Simulation summary

| crystal | symmetry | system | theory | remark | result |
|---|---|---|---|---|---|
| Hf6ZrC3N4 | C2/m | neutral C interstitial, 42-atom cell | mBEEF | - | density of states within about 0.4 eV of the Fermi level 0.240 states/eV per atom |
| SnAg2Au9 | P4/mmm | Ag_Au^0 defect (site 3 of 4), 24-atom supercell | hybrid DFT (HSE06) | - | density of states within about 0.4 eV of the Fermi level 0.275 states/eV per atom |
| Au2Ca | Imma | O_i^0 defect, 24-atom supercell | DFT-PBEsol | - | density of states within about 0.4 eV of the Fermi level 0.299 states/eV per atom |
| Sn2InNi3 | P6/mmm | Mg_In defect, 1 of 6 replaced | hybrid DFT (HSE06) | - | density of states within about 0.4 eV of the Fermi level 0.282 states/eV per atom |
| Al3Ni12Hf | P4/mmm | - | MS-B86bl | - | density of states within about 0.4 eV of the Fermi level 0.564 states/eV per atom; spin polarisation near the Fermi level -40.97 %; largest spin moment on one atom 0.338 μB |
| ThMn12 | I4/mmm | Mo substituting for Mn (14-fold site), 1 in 24 | optPBE-vdW | doubtful | density of states within about 0.4 eV of the Fermi level 1.429 states/eV per atom; spin polarisation near the Fermi level -3.68 %; net spin moment of the cell 4.436 μB; largest spin moment on one atom 1.191 μB |
| WB | C2/c | Cl_B defect, 1 of 14 replaced | rev-vdW-DF2 | - | density of states within about 0.4 eV of the Fermi level 0.383 states/eV per atom |
| In8As3Sb5 | P-1 | Te substituting for Sb (site 3 of 3), 10% Te | hybrid DFT (HSE06) | - | density of states within about 0.4 eV of the Fermi level 0.434 states/eV per atom |
| Sc4S3 | Cmmm | V_Sc^0 defect (4-fold site), 28-atom supercell | DFT (r2SCAN) | - | density of states within about 0.4 eV of the Fermi level 0.525 states/eV per atom |
| ScY4P5 | I4/m | V_P^0 defect (next to 2 Sc and 4 Y), 30-atom supercell | DFT (r2SCAN) | - | density of states within about 0.4 eV of the Fermi level 0.215 states/eV per atom |
| MnCuBr6 | C2/m | Fe_Cu defect, 1 of 4 replaced | r2SCAN+rVV10 | - | density of states within about 0.4 eV of the Fermi level 0.378 states/eV per atom; spin polarisation near the Fermi level 18.95 %; net spin moment of the cell 21 μB; largest spin moment on one atom 3.946 μB |
| PdNiRh8Ti6 | I4/mmm | - | DFT (r2SCAN) | doubtful: the average over energy may be far from the value at the Fermi level itself, and can even change the other way | density of states within about 0.4 eV of the Fermi level 0.674 states/eV per atom |
| Ni2CoSb | P4/mmm | Pb_Sb defect, 1 of 8 replaced | SCAN+rVV10 | - | density of states within about 0.4 eV of the Fermi level 0.869 states/eV per atom |
| Sn6V6Y | P6/mmm | Bi_Sn defect (6-fold site), 1 of 18 replaced | optB86b-vdW | - | density of states within about 0.4 eV of the Fermi level 0.674 states/eV per atom |
| GaInFe4Y4 | C2/m | - | HSEsol | - | density of states within about 0.4 eV of the Fermi level 0.500 states/eV per atom; energy of mixing from Y2Fe2In and Y2Fe2Ga in the Cmmm structure 8.245 meV/atom |
| Rh2PdS4 | I41/amd | V_Rh^0 defect, 28-atom supercell | DFT (r2SCAN) | - | density of states within about 0.4 eV of the Fermi level 0.584 states/eV per atom |